Computed values

Calculations on the reaction F* + HfCl4 → Cl* + HfFCl3 at a full inhibitor layer of aniline (bound by aniline → aniline*; 3.3 per nm²), less one molecule per cell, on F-terminated amorphous HfO2 (6.7 F nm⁻²) (1.19 nm² of surface per supercell) with r2SCAN+rVV10 (remark: one patch of a glass that a learned potential made; the slab has a lower form) yield a Bader partial charge on the reacting F atom in the transition-state structure of -0.80 e and a Bader partial charge on the reacting Cl atom in the transition-state structure of -0.68 e.